Computed values

DFT (r2SCAN) run on Fe3Ga2 [R-3m, No. 166] finished: CIELAB lightness = 81, CIELAB a* = -2, colour coordinate b* = 4, C* (CIELAB color) = 5
DFT (r2SCAN) run on NaPrW2O8 [C2/m] finished: effective mass of electrons at an angle of 6° to the normal of the (100) plane = 1.3 mₑ, electron mass 6° off the c-axis = 2.1 mₑ, b-axis electron effective mass = 7.3 mₑ
DFT (r2SCAN) run on AgIr5Y6 [Immm, No. 71] finished: CIELAB lightness = 75, CIELAB a* = 7, colour coordinate b* = 14, C* (CIELAB color) = 16
DFT (r2SCAN) run on Rh7Ti [Fm-3m, No. 225] finished: nearest-neighbour Rh–Rh distance = 2.69 Å, minimum Ti–Rh interatomic distance = 2.69 Å
DFT (r2SCAN) run on Ba5ScTi4O15 [Cm] finished: unscreened plasma frequency = 1.02 eV, root mean square (RMS) electron velocity on the Fermi surface = 1.37 ×10⁵ m/s, ρλ = 72.8 ×10⁻¹⁶ Ω m², minimum plasma energy ħω_p = 0.76 eV, ħω_p (max) = 1.29 eV, resistivity scaling figure of merit ρλ for the best axis = 55.7 ×10⁻¹⁶ Ω m²
DFT (r2SCAN) run on AgGaIrLa2 [P2_1/m, No. 11] finished: 4d orbital population per Ag atom (occupied states) = 9.7, Ag 4d-band center vs. E_F (occupied states) = -5.17 eV, 4s orbital population per Ga atom (occupied states) = 1.3, Ga 4s-band center vs. E_F (occupied states) = -6.41 eV, 4p orbital population per Ga atom (occupied states) = 2.2, Ga 4p-band center vs. E_F (occupied states) = -2.54 eV
DFT (r2SCAN) run on Ba6PdAg3 [P21/c] finished: DOS at E_F = 0.63 per eV per atom
r2SCAN with spin–orbit coupling run on zinc tetrafluoroborate [C2/c, No. 15] finished: valence-band spin splitting = 0.00 meV, k-linear spin-splitting coefficient of the valence band = 0.00 eV Å, spin splitting of the conduction band = 0.00 meV, linear spin-splitting coefficient of the conduction band = 0.00 eV Å
r2SCAN+rVV10 run on C4H8Cl2O [C2/c, No. 15] finished: heat of formation = -0.3 eV per atom
DFT (r2SCAN) run on H3NiYb [Pm-3m, No. 221] finished: V_zz(Yb) = 0.00 ×10²¹ V/m², V_zz(Ni) = 0.00 ×10²¹ V/m², V_zz(H) = 0.39 ×10²¹ V/m², asymmetry parameter η of the H EFG tensor = 0.00, abs(C_Q) for H = 0.027 MHz, H NQR frequency ν_NQR (highest line) = 0.020 MHz
DFT (r2SCAN) run on MnSiTi [P-62m, No. 189] finished: average Ti Bader charge = 1.32 e, average Mn Bader charge = 0.08 e, average Si Bader charge = -1.40 e
r2SCAN+U run on AlCsF6Fe [Pnma, No. 62] finished: minimum Al–F interatomic distance = 1.79 Å, minimum Fe–F interatomic distance = 1.99 Å, minimum Cs–F interatomic distance = 3.06 Å